Simulation summary

[PBEsol] PtCu6 (R-3m), at 2.5 GPa: density of states within about 0.2 eV of the Fermi level = 0.323 states/eV per atom
[revPBE+SOC] B2 RuZr (Pm-3m): density of states within about 0.2 eV of the Fermi level = 0.309 states/eV per atom, mean Fermi velocity = 6.973 10⁵ m/s
[PBE] MnCoNi6 (P4/mmm), +1.5% shear strain between [100] and [001]: density of states within about 0.2 eV of the Fermi level = 1.171 states/eV per atom, spin polarisation near the Fermi level = -64.24 %, largest spin moment on one atom = 3.389 μB, energy relative to the unstrained cell = 1.024 meV/atom, shear stress = 1.949 GPa
[PBE] Hf4Ta3 (Imm2): density of states within about 0.2 eV of the Fermi level = 1.415 states/eV per atom
[PBEsol+D3(BJ)] BiSbSe3 (Immm, #71): density of states within about 0.2 eV of the Fermi level = 0.496 states/eV per atom
[revPBE] PtAu (P-6m2), +1.5% biaxial strain in the (0001) plane (remark: doubtful): density of states within about 0.2 eV of the Fermi level = 0.577 states/eV per atom, energy relative to the unstrained cell = 6.564 meV/atom
[r2SCAN] V3B4 (Immm), -1% biaxial strain in the (010) plane: density of states within about 0.2 eV of the Fermi level = 0.382 states/eV per atom, energy relative to the unstrained cell = 3.770 meV/atom, mean in-plane stress, positive in tension = -7.139 GPa
[PBE] WVO4 (Cmmm, #65), (001) biaxial strain, ε = -2%: density of states within about 0.2 eV of the Fermi level = 0.672 states/eV per atom, energy relative to the unstrained cell = 13.15 meV/atom, mean in-plane stress, positive in tension = -9.460 GPa
[vdW-DF-cx] Au2PbP2 (Cmcm), +1.5% biaxial strain in the (001) plane, other dimensions held: density of states within about 0.2 eV of the Fermi level = 0.346 states/eV per atom, energy relative to the unstrained cell = 6.063 meV/atom, mean in-plane stress, positive in tension = 2.936 GPa
[PBE] PtAuSn2 (P-3m1): density of states within about 0.2 eV of the Fermi level = 0.488 states/eV per atom, mean Fermi velocity = 7.170 10⁵ m/s, shear modulus (Hill average) = 25.39 GPa, Young's modulus (Hill average) = 69.87 GPa, elastic constant C11 = 116.9 GPa, elastic constant C12 = 79.93 GPa
[r2SCAN] In2NSb (R3m), -0.75% uniaxial strain along [11-20]: density of states within about 0.2 eV of the Fermi level = 0.294 states/eV per atom, energy relative to the unstrained cell = 0.208 meV/atom, uniaxial stress, positive in tension = -0.398 GPa
[LDA] Ge2YGaTe5 (R3m, #160), constrained to the Ge2BiGaTe5 lattice: density of states within about 0.2 eV of the Fermi level = 0.346 states/eV per atom
[PBEsol] CaScGa8 (C2/m), +1.5% shear strain between [001] and [010] (remark: doubtful): density of states within about 0.2 eV of the Fermi level = 0.410 states/eV per atom
[PBEsol+SOC] CsCl-type LiAu (Pm-3m): density of states within about 0.2 eV of the Fermi level = 0.224 states/eV per atom, mean Fermi velocity = 11.39 10⁵ m/s
[PW91] GeScSbTe4 (R3m, #160) (remark: doubtful): density of states within about 0.2 eV of the Fermi level = 0.071 states/eV per atom
[AM05] Nb2CoNiSi2 (R-3m, #166) (remark: doubtful): density of states within about 0.2 eV of the Fermi level = 0.495 states/eV per atom
[rSCAN] VGa3 (Pm-3n, #223), 10 GPa (remark: not the ground state): density of states within about 0.2 eV of the Fermi level = 0.597 states/eV per atom, spin polarisation near the Fermi level = 26.27 %, largest spin moment on one atom = 2.277 μB
[PBEsol] Si5CGe4 (R3m, #160), -1% axial strain in the [0001] direction: density of states within about 0.2 eV of the Fermi level = 0.098 states/eV per atom, energy relative to the unstrained cell = 1.155 meV/atom, uniaxial stress, positive in tension = -1.947 GPa
[PBE] PdPtCo2O4 (P2/m, #10), (010) biaxial strain, ε_∥ = +2.25%, ε_⊥ = 0: density of states within about 0.2 eV of the Fermi level = 0.244 states/eV per atom, energy relative to the unstrained cell = 17.38 meV/atom, mean in-plane stress, positive in tension = 11.39 GPa
[LDA] Sc4CdSnC2 (P-6m2, #187): density of states within about 0.2 eV of the Fermi level = 0.697 states/eV per atom
[RPBE] BaSrNb2O6 (P4/mmm): density of states within about 0.2 eV of the Fermi level = 0.246 states/eV per atom
[PBE] WGa4 (Immm): density of states within about 0.2 eV of the Fermi level = 0.350 states/eV per atom
[PBEsol] Nb2CAl MAX phase (P63/mmc): density of states within about 0.2 eV of the Fermi level = 0.396 states/eV per atom
[LDA] In2NP (P-6m2) (remark: doubtful): density of states within about 0.2 eV of the Fermi level = 0.208 states/eV per atom
[PBEsol] ZrMoO6 (Pmm2, #25), (100) biaxial strain, ε = -3%: density of states within about 0.2 eV of the Fermi level = 0.938 states/eV per atom, mean in-plane stress, positive in tension = -8.384 GPa
[PBE] Mo2Rh3 (P-3m1, #164): density of states within about 0.2 eV of the Fermi level = 1.275 states/eV per atom
[GFN1-xTB (tight binding)] monoclinic TiO, (001) biaxial strain, ε_∥ = +2%, ε_⊥ = 0 (remark: doubtful: it relaxed to a cell whose proportions differ from the given one's by over 8%): density of states within about 0.2 eV of the Fermi level = 1.373 states/eV per atom, energy relative to the unstrained cell = 9.693 meV/atom, mean in-plane stress, positive in tension = 5.926 GPa
[revPBE] Fe2CoNi (Fm-3m, #225), 6 GPa: density of states within about 0.2 eV of the Fermi level = 1.433 states/eV per atom, mean Fermi velocity = 2.037 10⁵ m/s, spin polarisation near the Fermi level = -80.30 %, largest spin moment on one atom = 2.715 μB
[vdW-DF-C09] ZnCu2 (I4/mmm, #139) (remark: doubtful: it relaxed to a cell whose proportions differ from the given one's by over 8%): density of states within about 0.2 eV of the Fermi level = 0.281 states/eV per atom, mean Fermi velocity = 11.02 10⁵ m/s
[PBEsol] TaVSe5 (I4mm, #107): density of states within about 0.2 eV of the Fermi level = 0.666 states/eV per atom
[LDA] NiFe (Pm-3m, #221): density of states within about 0.2 eV of the Fermi level = 1.695 states/eV per atom, mean Fermi velocity = 2.263 10⁵ m/s, spin polarisation near the Fermi level = -82.58 %, largest spin moment on one atom = 2.665 μB; vs measured: Fe0.5Ni0.5 (alloy, Fm-3m): ordered moment 2.54 μB (single crystal, for Fe, 300 K, disordered, neutron scattering)
[SCAN] PbZnH4 (P4/mmm, #123): density of states within about 0.2 eV of the Fermi level = 0.142 states/eV per atom